At the r2SCAN+rVV10 level, AuK₂AsS₄ [P2₁/m] shows a V/N of 26 A^3/atom.